{"formula": "amorphous Ga-Zn-O with Ga:Zn = 2:1", "case": "48 Ga atoms, defect-free, quenched sample 6", "xc": "DFT (r2SCAN)", "remark": "not checked against measurements; a learned potential made the glass", "average initial-state chemical shift in Ga 1s binding energy for the 39 sites that are 4-fold coordinated by oxygen, referenced to the mean over all gallium sites [eV]": 0.00, "average initial-state chemical shift in Ga 1s binding energy for the 8 sites that are 5-fold coordinated by oxygen, referenced to the mean over all gallium sites [eV]": -0.05}